DFT results

At the optB88-vdW level, tetragonal CaRhSn3 (I4mm) shows a density of states within about 0.2 eV of the Fermi level of 0.392 states/eV per atom.